Calculated properties

r²SCAN+rVV10 gives Au replacing Ge in beta-MoGe2 (1 out of 18) a density of states within about 0.4 eV of the Fermi level of 0.355 states/eV per atom.
DFT-HSE06 predicts that Sb replacing P (3-fold site) in Sr3Ag2Zn2P4 (P-3m1, No. 164) (1 out of 12) (remark: doubtful) has a density of states within about 0.4 eV of the Fermi level of 0.032 states/eV per atom.